DFT results

When Pd in solid solution in hexagonal TaN (tantalum nitride) (P-62m, #189) (rich limits set by the pure elements or spontaneous vacancies, ignoring other compounds) is calculated with DFT (r2SCAN) (remark: this method missed its lab check; may not be converged with the cell's size; this route is in doubt), the equilibrium activation energy of diffusion by Ta vacancies, from its most stable site (Ta-rich) is 6.42 eV and the equilibrium activation energy of diffusion by Ta vacancies, from its most stable site (N-rich) is 3.72 eV.

When dissolved Mg in Ta2N (P-31m) (rich limits set by the pure elements or spontaneous vacancies, ignoring other compounds) is calculated with DFT (r2SCAN) (remark: this method missed its lab check), the equilibrium activation energy of diffusion by Ta vacancies, from its most stable site (Ta-rich) is 6.36 eV and the equilibrium activation energy of diffusion by Ta vacancies, from its most stable site (N-rich) is 4.81 eV.